DFT results

Sr2AlNbO6 in Fm-3m, #225 was studied in r²SCAN+rVV10, where its effective mass of electrons equals 0.92 m₀.

LaCoSi2 in Cmcm, #63 was studied in DFT-r2SCAN, where its net magnetic moment μ equals 0.18 μB/atom.

MoTlF6 in Fm-3m, #225 was studied in DFT-r2SCAN, where its density equals 3.378 g/cc, its mean nearest-neighbour (NN) spacing equals 2.004 angstrom, its unit-cell edge length a equals 9.339 angstrom and its Tl-site bond length averaged over the 6 nearest neighbours equals 2.776 angstrom.

Cs4RbCuSb2 in R-3m, #166 (+2% [1-100] uniaxial strain) was studied in PBEsol+D3, where its theoretical energy band gap equals 0.47 eV.

Y2WO6 in C2/m, #12 was studied in DFT-PBEsol (remark: doubtful), where its hole conductivity effective mass (directional harmonic mean) equals 2.501 m₀.

Os3Pd4 in C2/m, #12 (in the Fe3Pd4 lattice) was studied in DFT-r2SCAN, where its D(E) averaged from about 0.2 eV below to about 0.2 eV above E_F equals 0.935 states/eV per atom, its isotropic shear modulus μ (Hill approximation) equals 139.7 GPa, its Hill-averaged Young's modulus equals 365.9 GPa, its ν_VRH equals 0.310, its isotropic aggregate V_P equals 5.469 km/s and its S-wave velocity of the polycrystalline material equals 2.870 km/s.

Co4AgRu5 in P4/mmm, #123 was studied in DFT-r2SCAN (remark: doubtful), where its ΔH_f equals 0.32 eV/atom.

Within DFT-PBEsol, ordered Sn0.375Ge0.3125Si0.3125 in P3m1, #156 is found to have a ΔH_f of 0.11 eV/atom.

Within MACE-MPA-0 (machine-learned potential), YInOTe2 in P4/nmm is found to have a lowest optical phonon frequency at Γ (imaginary shown as negative) of 18.89 cm-1.

RuRh4Ni5 in P3m1 (+1.5% biaxial strain in the (0001) plane) was studied in DFT-r2SCAN, where its atomic volume equals 12.6 Å^3/atom.

PuRh3 in Pm-3m, #221 ((111) biaxial strain, ε = +2.4%) was studied in DFT-r2SCAN, where its unit-cell edge length a equals 4.002 angstrom, its density equals 14.34 g/cc, its mean nearest-neighbour (NN) spacing equals 2.785 angstrom, its shortest Pu–neighbor distance in the first coordination shell equals 2.785 angstrom, its longest center-to-vertex distance in the Pu coordination polyhedron equals 2.874 angstrom and its strain perpendicular to the (111) plane equals -2.387 %. In the lab, unstrained PuRh3 (Cu3Au type, Pm-3m) shows a = 4.009 Å.

Within DFT-r2SCAN, ordered In0.5Ga0.5P0.75As0.25 in P3m1, #156 is found to have a ΔH_f of -0.38 eV/atom.